Formula	Space group	System	Functional	Remark	Result	lab value
Ba2CaWO6 (barium calcium tungstate)	I4/m	-	vdW-DF-C09	-	bulk modulus 124 GPa	-
zinc-blende cadmium telluride	-	-	DFT (PBE)	-	calculated minimum direct energy gap 0.780 eV	band gap 1.5 eV (zinc blende)
MnFe2Co	P2/m	-	DFT (PBE)	-	unit-cell parameter a 2.460 Å; length of lattice vector b 4.001 Å; unit-cell edge length c 4.702 Å; D_calc 8.225 g/cc; average nearest-neighbour interatomic distance 2.443 Å; β (conventional cell) 100.2 degrees	-
Ca2HfGeO6	P4/mmm	-	DFT (PBEsol)	-	enthalpy of formation -2.8 eV atom⁻¹	-
CoPt2Fe	P4/mmm	-	DFT (PBE)	-	atomic volume 14 Å³/atom	-
Sr3PdMnO6	R-3c	-	PBE+U	-	net magnetic moment μ 0.0 μB/atom	-
La2NCl3	Ibam	+1% biaxial strain in the (001) plane	PET-MAD-S 1.6 (machine-learned potential)	-	atomic volume 25 Å³/atom	-
BaZn2B2	I4/mmm	-	MS2	-	calculated bandgap energy 0.0 eV	-
HfSiC2	P3m1	-	DFT (PBE)	-	calculated minimum direct energy gap 1.201 eV	-
In4Sn	C2/m	+1.5% biaxial strain in the (001) plane, other dimensions held	DFT (PBE)	doubtful	E_strain 2.187 meV per atom	-
InGa5SbAs5	P3m1	+2% biaxial strain in the (0001) plane, other dimensions held	DFT (r2SCAN)	-	average nearest-neighbour interatomic distance 2.491 Å; smallest first-neighbour distance of indium 2.610 Å; longest In–neighbour distance in the first coordination sphere 2.842 Å	-
RbInH4	I-4m2	-	DFT (PBEsol)	-	bulk modulus 10 GPa	-
Ba2NaRuO6	Fm-3m	-	hybrid DFT (HSE06)	-	net magnetic moment μ 0.1 μB/atom	-
LaN3O6	R3m	-3.6% biaxial strain in the (0001) plane, other dimensions held	B3LYP	-	calculated minimum direct energy gap 4.525 eV	-
InGaAl2O6	P-3m1	-	DFT (r2SCAN)	-	conduction-band effective mass 0.30 m_e	-
CsLiCrO4 (cesium lithium chromate)	F-43m	+1.5% biaxial strain in the (111) plane	DFT (PBE)	-	atomic volume 20 Å³/atom	-
W3Mo	P2/m	-	DFT (PBEsol)	-	atomic volume 16 Å³/atom	-
Y2ScAlN4	R3m	R3m order with 10% unlike pairs	DFT (PBE)	doubtful: it includes the strain energy of another functional's geometry	enthalpy of formation -1.7 eV atom⁻¹	-
Cd3ZnPbSeTe4	C222	-	DFT (r2SCAN)	-	enthalpy of formation -0.5 eV atom⁻¹	-
ReSTe	-	sheet	DFT-LDA	doubtful	work function 4.0 eV	-
Si5Ge4Sn	R3m	at 1 GPa	MACE-MPA-0 (machine-learned potential)	-	atomic volume 23 Å³/atom	-
Hf3TiO8	I-42m	-	DFT (r2SCAN)	-	unit-cell parameter a 4.996 Å; unit-cell edge length c 10.36 Å; D_calc 9.137 g/cc; average nearest-neighbour interatomic distance 1.970 Å; smallest first-neighbour distance of oxygen 1.856 Å; longest O–neighbour distance in the first coordination sphere 2.196 Å	-
LiLaBi2O7	I-4m2	-	MACE-MPA-0 (machine-learned potential)	-	bulk modulus 52 GPa	-
NiGe (nickel germanide)	P213	-	DFT-LDA	doubtful: it includes the strain energy of another functional's geometry	enthalpy of formation -0.1 eV atom⁻¹	-